First-principles data

According to DFT (r2SCAN), SnGaAg2 (P4/mmm) has an imaginary dielectric function ε_2 (interband only) at 0.5 eV of 79, an imaginary dielectric function ε_2 (interband only) at 0.75 eV of 20, an imaginary dielectric function ε_2 (interband only) at 1 eV of 11, an imaginary dielectric function ε_2 (interband only) at 1.25 eV of 9.2, an imaginary dielectric function ε_2 (interband only) at 1.5 eV of 12 and an imaginary dielectric function ε_2 (interband only) at 2 eV of 15.

According to DFT (r2SCAN), Ga3CuY3Si2 (P-62m) has a ρλ product along the least favorable axis of 25.8 ×10⁻¹⁶ Ω m².

At the DFT (r2SCAN) level, Ag8ZnAl2 (C2/m) shows an enthalpy of formation of 0.0 eV atom⁻¹.

At the r2SCAN+rVV10 level, PaAg3Rb2Br12 (R-3m) shows an Ag-4d N(E_F) per eV per Ag atom of 0.10, a Pa-6d N(E_F) per eV per Pa atom of 0.002, a Pa-5f N(E_F) per eV per Pa atom of 0.011 and a Br-4p N(E_F) per eV per Br atom of 0.058.

According to DFT (r2SCAN), Pd5Ca (P6/mmm) has a shear modulus of 52.4 GPa, a Young's modulus of 138 GPa, a Poisson ratio (ν) of 0.32, a volumetric mass density of 8.85 g/cm3, a hydrostatic bulk modulus of 128 GPa and an elastic anisotropy index Aᵁ of 0.09.

According to DFT (r2SCAN), PtFeMn2 (I-4m2) has an unscreened Drude plasma energy of 4.47 eV, a smallest eigenvalue of the unscreened plasma frequency tensor of 4.15 eV, a position of the lowest plasmon resonance of 11.22 eV, a solar absorptance of an opaque sample of 44 %, a daylight transmission at 10 nm thickness of 17 % and a width of the hyperbolic frequency range of 0.00 eV.

According to DFT (r2SCAN), Al4EuS7 (Pmn21) has a magnetization of 0.29 T.

At the DFT (r2SCAN) level, Cd11Ba (I41/amd) shows a V/N of 24 A^3/atom.